Computed values

Formula & Space group & System & experiment & Theory & Remark & IP [eV] \\
\hline
(001) Cs2MnSnTe4 surface & Fddd, #70 & t_film = 19.0 Å & - & GGA-PBEsol & - & 4.13 \\
HgSe & Pmmn & (100) surface, 6.5 Å film & HgSe (F-43m): ionisation energy = 5.8 eV (photoelectric threshold) & r²SCAN & - & 5.74 \\
CsClF2 & C2/m & (010) surface, 12.1 Å film & - & HISS+SOC & - & 8.00 \\
(11-20) delafossite ScCuO2 surface & R-3m, #166 & t_film = 4.8 Å & - & r²SCAN & - & 4.08 \\
Hf2Sn2PtSe10 & Cm, #8 & two-dimensional (2D) nanosheet, 2-layer & - & r²SCAN & - & 5.99 \\
InAlS2 & Ima2 & (010) surface, 13.5 Å film & - & HISS & - & 5.39 \\
BaMgS2 & - & (001) film, about 9 Å thick (on the ordered crystal's own axes), with Ca for the outermost Ba & - & WC & - & 4.85 \\
BaO3 & Aea2 & (010) surface, 7.1 Å film & - & HSE & - & 5.24 \\
Cs2CeCl6 & P-3m1 & (0001) surface, 6.0 Å film & - & N12-SX & - & 7.85 \\
(010) Ta3O7F surface & Cmmm, #65 & t_film = 5.3 Å & - & LDA & - & 6.10 \\
(110) elpasolite Rb2NaCrF6 surface & - & t_film = 5.9 Å & - & HISS & - & 7.88 \\
Y5ScN6 & C2/m & (010) surface, 5.1 Å film & - & HISS & - & 2.78 \\
(010) InGa2P2Sb surface & Cm, #8 & t_film = 4.1 Å & - & r²SCAN & - & 5.48 \\
Pb3SeTe2 & Pmmn & (010) surface, 6.4 Å film & - & LDA & - & 4.78 \\
NaSbS2 (sodium antimony disulfide) & - & (001)-oriented slab, thickness: approx. 11 Å & - & HSEsol & - & 4.95 \\
PdSeO3 (palladium selenite) & - & two-dimensional (2D) nanosheet & - & r²SCAN & - & 5.11 \\
HfTiSSe3 & Pm, #6 & two-dimensional (2D) nanosheet, 3-layer & - & HSE06+D3(BJ) & doubtful: this k-mesh is coarse for a metal & 5.85 \\
Ca4PbTe5 & I4/mmm & (100) surface, 6.7 Å film & - & HSE & - & 4.35 \\
MgCd2S3 & - & (10-10) film, about 10 Å thick ({211} on the underlying cubic axes) & - & HSE & - & 5.59 \\
ScSbSe3 & P2_1/m, #11 & two-dimensional (2D) nanosheet, 1-layer & - & HSE06+D3 & - & 5.69 \\
CaPbO3 & Pnma & (100) surface, 8.9 Å film & - & HISS & - & 7.39 \\
SnAt2 & P6_3mc, #186 & two-dimensional (2D) nanosheet, 2-layer & - & r²SCAN & - & 5.47 \\
(100) YAgS2 surface & C2/m, #12 & t_film = 13.0 Å & - & LDA & - & 5.29 \\
(100) TlIn4I5 surface & Immm, #71 & t_film = 7.2 Å & - & r²SCAN & - & 4.83 \\
(11-20) KCuTe surface & P-6m2, #187 & t_film = 6.6 Å & - & LDA & - & 4.27 \\
AgCl & P42/mnm & (100) surface, 10.6 Å film & AgCl (Fm-3m): ionisation energy = 6 eV (photoemission threshold) & mTASK & - & 5.92 \\
(11-20) Cd2Zn2S3Te surface & R3m, #160 & t_film = 6.1 Å & - & N12-SX & - & 6.04 \\
(010) Mg2Zn2Se3Te surface & Cm, #8 & t_film = 4.2 Å & - & HISS & - & 6.88 \\
(010) RbBr2Cl surface & Cm, #8 & t_film = 12.8 Å & - & GGA-PBEsol & - & 6.38 \\
(110) CsClF surface & I4/mmm, #139 & t_film = 6.0 Å & - & HSE & - & 7.03 \\
(010) LiMgInO3 surface & Imm2, #44 & t_film = 8.6 Å & - & HSE & - & 6.25 \\
PbHfO3 (lead hafnate) & R-3, #148 & (11-20) face, t_film = 8.5 Å & - & HSE & - & 6.75 \\